DFT results

hexagonal gadolinium oxysulfide (P3̄m1, no. 164); HSE03; net magnetization: 2.80 Bohr magnetons per atom
Zr₂WMo₃ (R3̄m, no. 166), niobium at the tungsten position, 1 of 4 replaced; mBEEF (remark: doubtful: it includes the strain energy of another functional's geometry); ΔE_sub: 0.13 eV